DFT results

Task: estimate the the RPA on formation and cohesion (on PBEsol's orbitals) result for BeSiP2 (space group No. 122).
Answer: energy of formation from the elements within the RPA -0.48 eV atom⁻¹ and RPA cohesive energy 4.04 eV atom⁻¹

Task: estimate the the RPA on formation and cohesion (on PBEsol's orbitals) result for Li2SrCa2O4 (space group No. 166).
Answer: energy of formation from the elements within the RPA -2.72 eV atom⁻¹ and RPA cohesive energy 4.61 eV atom⁻¹

Task: estimate the the RPA on formation and cohesion (on PBEsol's orbitals) result for Ba3Sc4O9 (space group R-3).
Answer: energy of formation from the elements within the RPA -3.50 eV atom⁻¹ and RPA cohesive energy 6.09 eV atom⁻¹

Task: estimate the the RPA on formation and cohesion (on PBEsol's orbitals) result for Cs4BSe2I3 (space group No. 12).
Answer: energy of formation from the elements within the RPA -1.37 eV atom⁻¹ and RPA cohesive energy 2.95 eV atom⁻¹